DFT results

| crystal | symmetry | system | theory | Zn-Al bond length (4 nearest Al atoms) [angstrom] | stretching force constant between zinc and each of its 4 nearest aluminum atoms [eV/Å²] | Zn-Sb bond length (6 nearest Sb atoms) [angstrom] | stretching force constant between zinc and each of its 6 nearest antimony atoms [eV/Å²] |
|---|---|---|---|---|---|---|---|
| cubic AlSb | F-43m, #216 | Zn$_\text{i}$ center, charge-neutral | DFT-r2SCAN | 2.70 | 1.8 | 3.14 | 0.9 |